formula  system  functional  remark  quadrupole coupling C_Q of ⁷¹Ga [MHz]
InGaZnO4 with an amorphous structure  Ga atom (bonded to 5 O; 2.99 Å from the defect) at an O vacancy holding two H (charge 0; as two H on metals; the missing O was bonded to 2 In, 1 Ga and 1 Zn; nearest metals Ga at 2.1 Å, In at 2.2 Å, Zn at 2.3 Å, In at 2.5 Å and Zn at 3.2 Å)  HSE06 on r²SCAN geometries  such values missed their lab check; a learned potential made the glass  -18.0
Ga2O3 with an amorphous structure  Ga atom (bonded to 4 O and 1 H; to 4 O without the defect; 1.93 Å from the defect) at an O vacancy holding one H (charge -1; as H on metal; the missing O was bonded to 3 Ga; nearest metals Ga at 1.3 Å, Ga at 1.8 Å, Ga at 2.5 Å, Ga at 3.0 Å and Ga at 3.1 Å)  LAK on r²SCAN geometries  such values missed their lab check; a learned potential made the glass; metals trap two of the electrons, and in HSE06 such forms are almost never as stable as charge +1  18.6